| Crystal | System | Functional | Remark | Result |
|---|---|---|---|---|
| bare W(110) | reaction Si(OH)(OtBu)3 → Si(OH)(OtBu)2* + OtBu* (Si(OH)(OtBu)3 = tris(tert-butoxy)(hydroxy)silane) at a full inhibitor layer of (dimethylamino)trimethylsilane (bound by SiMe3(NMe2) → SiC5H14N* + ½ H2; 2.0 per nm²), 1.48 nm² cell | r²SCAN+rVV10 | not checked against measurements; from a constrained structure, not a true saddle; the inhibitors move aside, over an unknown barrier | transition-state energy (relative to the separated reactants) 5.75 eV; activation barrier (from the adsorbed state) 6.61 eV; shift of the transition-state energy by the inhibitor (inhibited less uninhibited surface, each at its best site) 7.62 eV |
| bare (100) face of TiN | reaction Co(CO)3(NO) → Co(CO)2(NO)* + CO*, 1.16 nm² cell | r²SCAN+rVV10 | this method missed its lab check on barriers; from a constrained structure, not a true saddle; its electronic state is in doubt | transition-state energy (relative to the separated reactants) -1.69 eV |
| amorphous HfO2 with 6.7×10¹⁴ OH/cm² | reaction HfCl4 → HfCl3* + Cl* at a full inhibitor layer of butyl(dimethylamino)dimethylsilane (bound by SiMe2(nBu)(NMe2) + H* → SiC6H15* + C2H7N; 2.5 per nm²), less one molecule per cell,, 1.19 nm² cell | optB88-vdW//r²SCAN+rVV10 | not checked against measurements; an unconfirmed saddle; one patch of a glass that a learned potential made | transition-state energy (relative to the separated reactants) -0.26 eV; activation barrier (from the adsorbed state) 1.38 eV; shift of the transition-state energy by the inhibitor (inhibited less uninhibited surface, each at its best site) 1.74 eV |
| bare Ru(0001) | reaction Hf(NMe2)4 → Hf(NMe2)3* + NMe2* (Hf(NMe2)4 = tetrakis(dimethylamido)hafnium) at a full inhibitor layer of p-toluidine (bound by toluidine → C7H8N* + ½ H2; 1.9 per nm²), 1.57 nm² cell | r²SCAN+rVV10 | not checked against measurements; from a constrained structure, not a true saddle; the inhibitors move aside, over an unknown barrier | transition-state energy (relative to the separated reactants) 1.07 eV; activation barrier (from the adsorbed state) 1.94 eV; shift of the transition-state energy by the inhibitor (inhibited less uninhibited surface, each at its best site) 4.26 eV |
| bare Cu(110) | reaction [C4H9S]* + HfCl4 → Cl* + [C4H9S]HfCl3 at a full inhibitor layer of butanethiol (bound by BuSH → C4H9S* + ½ H2; 5.6 per nm²), less one molecule per cell,, 1.08 nm² cell | r²SCAN+rVV10 | not checked against measurements; from a constrained structure, not a true saddle; the products lie above the transition state; the top may be a constrained point on the way into the layer | transition-state energy (relative to the separated reactants) 0.12 eV |